{"formula": "gaseous C6HF5", "case": "name: pentafluorobenzene", "xc": "ωB97X-D3(BJ)", "r(C–F) [Å]": 1.336, "shortest carbon–carbon bond length [Å]": 1.383, "bond length r_max(C–C) [Å]": 1.388, "r(C–H) [Å]": 1.082}
{"formula": "gaseous c-C4F8O", "case": "name: octafluorotetrahydrofuran", "xc": "ωB97X-D3(BJ)", "r(C–F) [Å]": 1.342, "r(C–O) [Å]": 1.390, "shortest carbon–carbon bond length [Å]": 1.548, "bond length r_max(C–C) [Å]": 1.559}
{"formula": "gaseous 1,2,4,5-C6H2F4", "case": "name: 1,2,4,5-tetrafluorobenzene", "xc": "ωB97X-D3(BJ)", "r(C–F) [Å]": 1.338, "C–C bond distance [Å]": 1.383, "r(C–H) [Å]": 1.083}